Calculations on Fe₆GeSi in P4/mmm, No. 123 ((001) in-plane biaxial strain of +2%) with PBE yield a unit cell dimension a of 3.690 angstrom, a unit-cell parameter c of 6.986 angstrom, a mass density of 7.608 g/cm^3, an average nearest-neighbor distance of 2.527 angstrom, a distance from iron to the closest atom in its first coordination shell of 2.513 angstrom and a longest Fe–neighbour distance in the first coordination sphere of 2.609 angstrom.

Calculations on Al₃NiRu in I4mm, No. 107 ((110) in-plane biaxial strain of +1%) with PBE yield a unit cell dimension a of 3.092 angstrom, a unit-cell parameter c of 14.19 angstrom, a mass density of 5.895 g/cm^3, an average nearest-neighbor distance of 2.525 angstrom, a distance from ruthenium to the closest atom in its first coordination shell of 2.520 angstrom and a longest Ru–neighbour distance in the first coordination sphere of 3.092 angstrom.